Simulation summary

monoclinic gallium sesquioxide, F_O-Fe_Ga pair, in its lowest form at each charge by HSE06 (remark: the pair may not be bound; the supercell may bias an open shell's anisotropy; not checked against measurements) → ΔEf (q = +2, EF = E_VBM) at a hydrostatic volume change ΔV/V0 = -1.5% 16 meV, ΔEf (q = +2, EF = E_VBM) at a hydrostatic volume change ΔV/V0 = +1.5% -21 meV, change in defect formation energy at -2% biaxial strain in the (001) plane for charge state +2, with the Fermi level at the VBM -23 meV, change in defect formation energy at +2% biaxial strain in the (001) plane for charge state +2, with the Fermi level at the VBM 186 meV, ΔE^f (q = +2, EF = Ev, σ ∥ [100], ε = -1%) -50 meV, ΔE^f (q = +2, EF = Ev, σ ∥ [100], ε = +1%) 51 meV
4H-carborundum, Cl_C-P_C pair, in its lowest form at each charge by HSE06 (remark: not checked against measurements) → ΔEf (q = -1, EF = E_VBM) at a hydrostatic volume change ΔV/V0 = -1.5% 591 meV, ΔEf (q = -1, EF = E_VBM) at a hydrostatic volume change ΔV/V0 = +1.5% -581 meV, change in defect formation energy at +2% biaxial strain in the (001) plane for charge state -1, with the Fermi level at the VBM -1556 meV, change in defect formation energy at -1% strain under uniaxial stress along [100] for charge state -1, most favorable orientation, Fermi level at the VBM 176 meV, change in defect formation energy at +1% strain under uniaxial stress along [100] for charge state -1, most favorable orientation, Fermi level at the VBM -347 meV
cubic diindium trioxide, Mg_In-Si_In pair, in its lowest form at each charge by HSE06 (remark: not checked against measurements) → hydrostatic strain-induced shift in formation energy for charge state q = 0 at ΔV/V = -1.5% -203 meV, hydrostatic strain-induced shift in formation energy for charge state q = 0 at ΔV/V = +1.5% 181 meV, formation energy relative to the unstrained crystal at -2% biaxial strain in the (001) plane, most stable orientation, defect charge 0 -403 meV, formation energy relative to the unstrained crystal at +2% biaxial strain in the (001) plane, most stable orientation, defect charge 0 83 meV, ΔE_form (-1% strain, uniaxial stress ∥ [110], q = 0, most stable orientation) -70 meV, ΔE_form (+1% strain, uniaxial stress ∥ [110], q = 0, most stable orientation) -11 meV
cubic Y2O3 (space group Ia-3), vanadium (V, which isn't a vacancy) on Y's site, in its lowest form at each charge by HSE06 (remark: the supercell may bias an open shell's anisotropy; a doubtful electronic state; not checked against measurements) → hydrostatic strain-induced shift in formation energy for charge state q = 0 at ΔV/V = -1.5% -174 meV, hydrostatic strain-induced shift in formation energy for charge state q = 0 at ΔV/V = +1.5% 166 meV, formation energy relative to the unstrained crystal at -2% biaxial strain in the (001) plane, most stable orientation, defect charge 0 -258 meV, formation energy relative to the unstrained crystal at +2% biaxial strain in the (001) plane, most stable orientation, defect charge 0 195 meV, ΔE_form (-1% strain, uniaxial stress ∥ [110], q = 0, most stable orientation) -70 meV, ΔE_form (+1% strain, uniaxial stress ∥ [110], q = 0, most stable orientation) 29 meV
alpha-quartz SiO2 (space group P3221), Mg on Si's site next to Sn on Si's site, in its lowest form at each charge by HSE06 (remark: the supercell may bias an open shell's anisotropy; not checked against measurements) → ΔEf (q = -1, EF = E_VBM) at a hydrostatic volume change ΔV/V0 = -1.5% 54 meV, ΔEf (q = -1, EF = E_VBM) at a hydrostatic volume change ΔV/V0 = +1.5% -50 meV, change in defect formation energy at -2% biaxial strain in the (001) plane for charge state -1, with the Fermi level at the VBM 229 meV, change in defect formation energy at +2% biaxial strain in the (001) plane for charge state -1, with the Fermi level at the VBM -226 meV, change in defect formation energy at -1% strain under uniaxial stress along [100] for charge state -1, most favorable orientation, Fermi level at the VBM 31 meV, change in defect formation energy at +1% strain under uniaxial stress along [100] for charge state -1, most favorable orientation, Fermi level at the VBM -95 meV
baddeleyite-type hafnium(IV) oxide, In_Hf-Ti_Hf pair, in its lowest form at each charge by HSE06 (remark: the pair may not be bound; the supercell may bias an open shell's anisotropy; not checked against measurements) → ΔEf (q = -2, EF = E_VBM) at a hydrostatic volume change ΔV/V0 = -1.5% 70 meV, ΔEf (q = -2, EF = E_VBM) at a hydrostatic volume change ΔV/V0 = +1.5% -42 meV, change in defect formation energy at -2% biaxial strain in the (001) plane for charge state -2, with the Fermi level at the VBM 165 meV, change in defect formation energy at +2% biaxial strain in the (001) plane for charge state -2, with the Fermi level at the VBM -127 meV, ΔE^f (q = -2, EF = Ev, σ ∥ [100], ε = -1%) 84 meV, ΔE^f (q = -2, EF = Ev, σ ∥ [100], ε = +1%) -83 meV
alpha-aluminum(III) oxide (space group R3̄c), Ge_Al-Zn_Al pair, in its lowest form at each charge by HSE06 (remark: the pair may not be bound; not checked against measurements) → ΔEf (q = -2, EF = E_VBM) at a hydrostatic volume change ΔV/V0 = -1.5% 450 meV, ΔEf (q = -2, EF = E_VBM) at a hydrostatic volume change ΔV/V0 = +1.5% -442 meV, change in defect formation energy at -2% biaxial strain in the (001) plane for charge state -2, with the Fermi level at the VBM 1028 meV, change in defect formation energy at +2% biaxial strain in the (001) plane for charge state -2, with the Fermi level at the VBM -1449 meV, change in defect formation energy at -1% strain under uniaxial stress along [100] for charge state -2, most favorable orientation, Fermi level at the VBM 156 meV, change in defect formation energy at +1% strain under uniaxial stress along [100] for charge state -2, most favorable orientation, Fermi level at the VBM -292 meV
Cu₂O (red copper oxide) (space group Pn3̄m), N_O-N_O pair, in its lowest form at each charge by HSE06 (remark: the spin is unsure; the supercell may bias an open shell's anisotropy; not checked against measurements) → hydrostatic strain-induced shift in formation energy for charge state q = 0 at ΔV/V = -1.5% -37 meV, hydrostatic strain-induced shift in formation energy for charge state q = 0 at ΔV/V = +1.5% 36 meV, formation energy relative to the unstrained crystal at -2% biaxial strain in the (001) plane, most stable orientation, defect charge 0 -83 meV, formation energy relative to the unstrained crystal at +2% biaxial strain in the (001) plane, most stable orientation, defect charge 0 -27 meV, ΔE_form (-1% strain, uniaxial stress ∥ [110], q = 0, most stable orientation) -14 meV, ΔE_form (+1% strain, uniaxial stress ∥ [110], q = 0, most stable orientation) -7 meV
monoclinic zirconium(IV) oxide, F_O-Mg_Zr pair, in its lowest form at each charge by HSE06 (remark: not checked against measurements) → ΔEf (q = -1, EF = E_VBM) at a hydrostatic volume change ΔV/V0 = -1.5% 7 meV, ΔEf (q = -1, EF = E_VBM) at a hydrostatic volume change ΔV/V0 = +1.5% 9 meV, change in defect formation energy at -2% biaxial strain in the (001) plane for charge state -1, with the Fermi level at the VBM 24 meV, change in defect formation energy at +2% biaxial strain in the (001) plane for charge state -1, with the Fermi level at the VBM -19 meV, ΔE^f (q = -1, EF = Ev, σ ∥ [100], ε = -1%) 41 meV, ΔE^f (q = -1, EF = Ev, σ ∥ [100], ε = +1%) -40 meV
zinc-blende InP (space group F-43m), C on P's site next to Sn on In's site, in its lowest form at each charge by HSE06 → hydrostatic strain-induced shift in formation energy for charge state q = 0 at ΔV/V = -1.5% -156 meV, hydrostatic strain-induced shift in formation energy for charge state q = 0 at ΔV/V = +1.5% 150 meV, formation energy relative to the unstrained crystal at -2% biaxial strain in the (001) plane, most stable orientation, defect charge 0 -190 meV, formation energy relative to the unstrained crystal at +2% biaxial strain in the (001) plane, most stable orientation, defect charge 0 188 meV, ΔE_form (-1% strain, uniaxial stress ∥ [110], q = 0, most stable orientation) -49 meV, ΔE_form (+1% strain, uniaxial stress ∥ [110], q = 0, most stable orientation) 44 meV
wurtzite aluminium nitride (space group P6₃mc), S_N-V_N pair, in its lowest form at each charge by HSE06 (remark: not checked against measurements) → hydrostatic strain-induced shift in formation energy for charge state q = 0 at ΔV/V = -1.5% 260 meV, hydrostatic strain-induced shift in formation energy for charge state q = 0 at ΔV/V = +1.5% -262 meV, formation energy at -2% (001) biaxial strain relative to the unstrained crystal, q = 0 371 meV, formation energy at +2% (001) biaxial strain relative to the unstrained crystal, q = 0 -516 meV, ΔE_form (-1% strain, uniaxial stress ∥ [100], q = 0, most stable orientation) 28 meV, ΔE_form (+1% strain, uniaxial stress ∥ [100], q = 0, most stable orientation) -140 meV
beta-Si3N4 (space group P63/m), C on N's site next to Mg on Si's site, in its lowest form at each charge by HSE06 (remark: not checked against measurements) → ΔEf (q = -1, EF = E_VBM) at a hydrostatic volume change ΔV/V0 = -1.5% 227 meV, ΔEf (q = -1, EF = E_VBM) at a hydrostatic volume change ΔV/V0 = +1.5% -234 meV, change in defect formation energy at -2% biaxial strain in the (001) plane for charge state -1, with the Fermi level at the VBM 661 meV, change in defect formation energy at +2% biaxial strain in the (001) plane for charge state -1, with the Fermi level at the VBM -801 meV, change in defect formation energy at -1% strain under uniaxial stress along [100] for charge state -1, most favorable orientation, Fermi level at the VBM 46 meV, change in defect formation energy at +1% strain under uniaxial stress along [100] for charge state -1, most favorable orientation, Fermi level at the VBM -152 meV